Computed values

monoclinic HfO$_2$, F-H pair (F$_{O}$–H$_{i}$), charge -1, spin 1/2, on the O site with 3 Hf at a mean 2.08 Å, about C1 symmetry, nucleus: Hf with 7 O at 2.07 to 2.30 Å, 3.25 Å from the atom with the most spin by PBEsol on HSE06 geometries (remark: hardly checked against measurements for such a metal; this charge is never the stable one; the orbital term is left out, and may be large; the isotropic part lacks core polarization) -> isotropic ¹⁷⁷Hf hyperfine coupling a -2.24 MHz, axial ¹⁷⁷Hf hyperfine coupling b (A∥ = a + 2b) 5.37 MHz